When single Cu atom on freestanding 1H-WS2 monolayer with two adjacent S column vacancies (four S atoms missing) (at the site where it adsorbs) is calculated with r2SCAN+rVV10 (remark: this method missed its lab check), the distance from the sheet's mid-plane is 1.88 Å. We ran rev-vdW-DF2 on an adlayer of CH on Co/Si-terminated CoSi(100) (1.17 nm² cell) and found that its work function (6.8 per nm²) is 4.04 eV, its mean Bader charge per adsorbate (6.8 per nm²) is -1.49 e, its work function (10.2 per nm²) is 3.99 eV and its mean Bader charge per adsorbate (10.2 per nm²) is -1.25 e. When the reaction O-H* + MoCl5 → O-MoCl4* + HCl at a full inhibitor layer of butylphosphonic acid (bound by BuPO3H2 + OH* → PC4H10O3* + H2O; 0.7 per nm²) on model SiOCH: methylated a-SiO2, 2.8 Si-CH3 nm⁻², 1.4 OH nm⁻² (1.45 nm² slab cell, gas phase at 10 Pa) is calculated with transition-state theory on rev-vdW-DF2//r2SCAN+rVV10 (remark: not checked against measurements; one patch of a glass that a learned potential made; the slab may have a lower form; with estimated vibrations), the log10 of the rate constant of the reaction from the adsorbed state in s⁻¹ (400 °C) is -8.5. We ran harmonic transition-state theory on r2SCAN+rVV10//rev-vdW-DF2 on the reaction Al(CH3CH(CH2)CH3)(Me-amd)* → Al(Me-amd)* + CH3CH(CH2)CH3* on Al-terminated RuAl(100) (Me-amd: N,N'-dimethylacetamidinate) (remark: the same calculation in rev-vdW-DF2 missed its lab check on barriers; the barrier may be far too high, as the path may not begin at the reactant's lowest pose) and found that its log10 of the forward rate constant in s⁻¹ (200 °C) is 2.1, its log10 of the forward rate constant in s⁻¹ (300 °C) is 4.2, its log10 of the forward rate constant in s⁻¹ (400 °C) is 5.7 and its log10 of the backward rate constant in s⁻¹ (300 °C, per site at unit coverages) is 8.3. When V2P in Pnma (relaxed using the r2SCAN functional, b the shortest axis and c the longest) is calculated with LAK + Boltzmann transport with a constant mean free path (remark: the same calculation in r2SCAN missed its lab check), the apparent carrier density from the size of the mean Hall coefficient at 295 K is 4.39 ×10²² cm⁻³ and the Hall mobility at 295 K per nm of mean free path is 1.15 cm²/(V s). We ran GGA-PBEsol on Ca/Zr co-substituted wurtzite AlN with cation-site fractions of 16.7% Ca and 16.7% Zr ((0001) film, -3% biaxial strain, one Al32Ca8Zr8N48 SQS) (remark: the same calculation in r2SCAN+rVV10 missed its lab check) and found that its optical permittivity perpendicular to c is 5.63 and its optical permittivity along c is 5.80. When a Si•(Si₂O) dangling bond near the SiO2/Si0.75Ge0.25(001) interface with the Si0.75Ge0.25 held to the Si in-plane lattice (0.7 Å into the Si0.75Ge0.25 from interface 2, total charge 0, reaction: Si-H + HF → Si-F + H2) is calculated with HISS (remark: one path at one site in one model; an end point may not be fully relaxed; not checked against measurements), the energy of the initial state relative to the neutral passivated site alone and HF in the gas is 0.21 eV, the energy of the transition state relative to the neutral passivated site alone and HF in the gas is 1.66 eV and the reaction energy from separated reactants to separated products is -0.91 eV. When the Σ21 (4-21)[11-2] symmetric tilt grain boundary in bcc Nb is calculated with r²SCAN, the radius of the largest interstitial hole, to the nearest nucleus is 2.21 Å. When the cleavage of the Ga–N bond by HF in water for the Ga(OH)2(H2O)-NHGa(OH)2(H2O) cluster model of GaN (explicit solvation by 3 further H2O, 1 mol dm⁻³ etchant, mechanism in which the metal first coordinates the new ligand) is calculated with ωB97M-V/SMD//B3LYP-D4 (remark: this method missed its lab check; the metal has fewer neighbors than in many solids, so may react far more easily than its film; the metal may hold too few waters; ωB97M-V's barriers on metals are below measured ones; forms with a further bridge, which can be much lower, were left out), the gas-phase electronic part of the Gibbs energy barrier at 25 °C is 80.6 kJ/mol, the continuum solvation part of the Gibbs energy barrier at 25 °C is -13.8 kJ/mol, the zero-point part of the Gibbs energy barrier at 25 °C is -12.1 kJ/mol, the thermal enthalpy part of the Gibbs energy barrier at 25 °C is -0.3 kJ/mol and the entropic (-TΔS) part of the Gibbs energy barrier at 25 °C is -1.2 kJ/mol. We ran PBE0-D3(BJ)//ωB97X-D3(BJ) on the reactant complex of the gas-phase ligand exchange Ni(CH2CHCH2)2 + AlCl3 → Ni(CH2CHCH2)Cl + Al(CH2CHCH2)Cl2 (singlet) (remark: not checked against measurements) and found that its enthalpy at 298 K relative to the separated reactants is -75.2 kJ/mol. When a (110) superlattice of rutile TiO2 and GeO2 (3 and 1 cation planes in turn, stress-free, space group Pmmm, the ideal rutile cell's axes a ≤ b, single domain at 0 K and fixed strain) is calculated with r2SCAN+rVV10 with PBEsol's Born charges and ε∞ (remark: this method missed its lab check; undoped rutile TiO2 comes out much too soft), the mean static permittivity is 121, the static permittivity normal to the layers is 49.4, the static permittivity along a is 74.0, the static permittivity along b is 74.0 and the static permittivity along c is 215. When an H atom (of a hydroxyl; nearest O at 0.995 and 1.76 Å; its O has Zn at 1.94 Å (which has 4 O), Zn at 1.95 Å (4 O), In at 2.56 Å (4 O)) at interstitial H (charge -1; as a hydroxyl; nearest metals Zn at 2.4 Å, Zn at 2.4 Å, Zn at 2.4 Å, Zn at 2.9 Å and Zn at 3.0 Å) in InGaZnO4 in the amorphous phase is calculated with HSE06 on r2SCAN geometries (remark: such values missed their lab check, which had only other elements; a learned potential made the glass; metals trap two of the electrons, and in HSE06 such forms are almost never as stable as charge +1; includes a lasting rearrangement of the glass), the quadrupole coupling C_Q of ²H is 0.205 MHz and the field-gradient asymmetry η is 0.03. When the IrBr⁺ + Cl + 2e⁻ channel in electron ionization of gaseous IrClBr is calculated with B2GP-PLYP-D3(BJ)//ωB97X-D3(BJ) (remark: not checked against measurements), the thermochemical threshold energy at 0 K is 12.71 eV. When the reaction Al* + 3 HCl(g) + 2 pyridine(g) → Al vacancy holding 3 H + AlCl3(py)2(g) (py = pyridine) at a top Al atom (originally bonded to 3 O) on clean surface of amorphous Al2O3 (cell area 1.11 nm²) is calculated with rev-vdW-DF2//r2SCAN+rVV10 (remark: not checked against measurements; one patch of a glass that a learned potential made), the overall reaction energy per atom removed is -4.25 eV. When a Ge atom (bonded to 4 Si at 2.36 to 2.42 Å; 1.7 Å into the Si0.75Ge0.25 from the Si0.75Ge0.25/SiO2 interface at the channel's lower face) in a stack of HfO2/SiO2 on Si0.75Ge0.25(001) pseudomorphically strained to Si is calculated with PBEsol ΔSCF on HSE06 geometries (remark: atoms' shifts narrowly missed their lab check; one small model of the interface; the alloy is an ordered stand-in), the core-level Ge 2p binding-energy shift (relative to the mean line inside the Si0.75Ge0.25) is 0.01 eV, the initial-state part of the Ge 2p shift (relative to the mean line inside the Si0.75Ge0.25) is -0.08 eV and the final-state (screening) part of the Ge 2p shift (relative to the mean line inside the Si0.75Ge0.25) is 0.09 eV. When the reaction O-H* + Ru(EtCp)2 → O-Ru(EtCp)* + EtCpH (Ru(EtCp)2 = bis(ethylcyclopentadienyl)ruthenium) at a full inhibitor layer of acetylacetone (enol) (bound by Hacac + OH* → C5H7O2* + H2O; 3.3 per nm²), less one molecule per cell, on a-HfO2 with a surface OH coverage of 6.7 per nm² (supercell area of 1.19 nm²) is calculated with rev-vdW-DF2//r2SCAN+rVV10 (remark: not checked against measurements; a higher saddle may lie on the way; crowded by its periodic images; from a constrained structure, not a true saddle; one patch of a glass that a learned potential made), the activation barrier (from the adsorbed state) is 3.19 eV.